DFT results

* HF with O=C(O)CC(F)(F)F at 175 °C and 15000 Pa: PySCF (B3LYP, small basis) (remark: the pressure is the additive's, beside 1,000 Pa of HF) branching fraction of the additive-assisted channel in nitride etching 0.91, transition-state energy E$_{TS}$ for the additive-assisted reaction on oxide 0.05 eV, log10 of the nitride etch rate in nm/min -1.72, log₁₀ of the nitride selectivity S$_{nitride}$ 3.64